Simulation summary

* a-Hf0.71Al0.16Ta0.08Zr0.05O1.96: r2SCAN+rVV10 (remark: a learned potential made the glass) harmonic heat capacity at 500 K 0.359 J/g·K, harmonic heat capacity at 600 K 0.372 J/g·K
* a-Ge28Se49Te23: r2SCAN+rVV10 (remark: a learned potential made the glass) harmonic heat capacity at 500 K 0.277 J/g·K, harmonic heat capacity at 600 K 0.279 J/g·K
* a-Al0.54Hf0.41Ta0.05O1.755: r2SCAN+rVV10 (remark: a learned potential made the glass) harmonic heat capacity at 100 K 0.138 J/g·K, harmonic heat capacity at 150 K 0.219 J/g·K, harmonic heat capacity at 200 K 0.288 J/g·K, harmonic heat capacity at 250 K 0.343 J/g·K, harmonic heat capacity at 300 K 0.385 J/g·K, harmonic heat capacity at 400 K 0.441 J/g·K
* a-Ge36P7S6Se51: r2SCAN+rVV10 (remark: a learned potential made the glass) harmonic heat capacity at 500 K 0.345 J/g·K, harmonic heat capacity at 600 K 0.347 J/g·K